{"formula": "CaLaGa3S7", "sg": "P21", "xc": "r2SCAN meta-GGA", "refractive indices for light polarised (along b)": 2.270, "refractive indices for light polarised (at θ = 14° from z and φ = 0° from x)": 2.271, "refractive indices for light polarised (at θ = 76° from z and φ = 180° from x)": 2.327}
{"formula": "VCuAg₂Te₄", "sg": "P4̄2m", "xc": "r2SCAN and r2SCAN+rVV10", "refractive indices for light polarised (across c)": 2.946, "refractive indices for light polarised (along c)": 3.137}
{"formula": "LaGaOS2", "sg": "Pca21", "xc": "r2SCAN meta-GGA", "refractive indices for light polarised (along a)": 2.283, "refractive indices for light polarised (along b)": 2.365, "refractive indices for light polarised (along c)": 2.332}
{"formula": "La5InSe8", "sg": "I-4", "xc": "r2SCAN and r2SCAN+rVV10", "refractive indices for light polarised (across c)": 3.091, "refractive indices for light polarised (along c)": 3.026}
{"formula": "Zn₂HgMgSe₄", "sg": "I4̄2m", "xc": "r2SCAN and r2SCAN+rVV10", "refractive indices for light polarised (across c)": 2.544, "refractive indices for light polarised (along c)": 2.558}
{"formula": "MgSnSb2", "sg": "I-42d", "xc": "r2SCAN and r2SCAN+rVV10", "refractive indices for light polarised (across c)": 3.408, "refractive indices for light polarised (along c)": 3.525}
{"formula": "AlAgO₂", "sg": "Pna2₁", "xc": "r2SCAN meta-GGA", "refractive indices for light polarised (along a)": 1.957, "refractive indices for light polarised (along b)": 1.959, "refractive indices for light polarised (along c)": 1.973}
{"formula": "Mg3Se2S", "sg": "Cc", "xc": "r2SCAN meta-GGA", "refractive indices for light polarised (at θ = 78° from z and φ = 180° from x)": 2.023, "refractive indices for light polarised (along b)": 2.024, "refractive indices for light polarised (at θ = 12° from z and φ = 0° from x)": 2.024}
{"formula": "Ba₂SiSe₅", "sg": "Cm", "xc": "r2SCAN and r2SCAN+rVV10", "refractive indices for light polarised (at θ = 69° from z and φ = 180° from x)": 2.313, "refractive indices for light polarised (along b)": 2.380, "refractive indices for light polarised (at θ = 21° from z and φ = 0° from x)": 2.420}
{"formula": "SnSbBS4", "sg": "P21", "xc": "r2SCAN and r2SCAN+rVV10", "refractive indices for light polarised (along c)": 2.453, "refractive indices for light polarised (at θ = 73° from z and φ = 0° from x)": 2.539, "refractive indices for light polarised (along b)": 3.016}
{"formula": "Ga3AlP4", "sg": "I-42m", "xc": "r2SCAN meta-GGA", "refractive indices for light polarised (across c)": 2.969, "refractive indices for light polarised (along c)": 2.971}
{"formula": "SbBO3", "sg": "Cc", "xc": "r2SCAN meta-GGA", "refractive indices for light polarised (along z)": 1.799, "refractive indices for light polarised (along a)": 1.930, "refractive indices for light polarised (along b)": 1.947}
{"formula": "Zn4BeS5", "sg": "I-4m2", "xc": "r2SCAN meta-GGA", "refractive indices for light polarised (across c)": 2.306, "refractive indices for light polarised (along c)": 2.319}
{"formula": "CrBi₂O₆", "sg": "Aea2", "xc": "r2SCAN meta-GGA", "refractive indices for light polarised (along a)": 2.487, "refractive indices for light polarised (along b)": 2.602, "refractive indices for light polarised (along c)": 2.490}
{"formula": "Y₂Ge₂O₇", "sg": "P4₃2₁2", "xc": "r2SCAN meta-GGA", "refractive indices for light polarised (across c)": 1.873, "refractive indices for light polarised (along c)": 1.859, "observed": "refractive index 1.84"}
{"formula": "AlScN₂", "sg": "Pmc2₁", "xc": "r2SCAN meta-GGA", "refractive indices for light polarised (along a)": 2.318, "refractive indices for light polarised (along b)": 2.278, "refractive indices for light polarised (along c)": 2.360}